First-principles data

- In2MoS2 in P-6m2, No. 187: r2SCAN+rVV10 computed band-gap energy 0.00 eV
- BaPb in Cmcm, No. 63: anisotropic Eliashberg theory in PBEsol, with spin-orbit coupling superconducting critical temperature from the anisotropic Eliashberg equations with spin-orbit interaction 0.0 K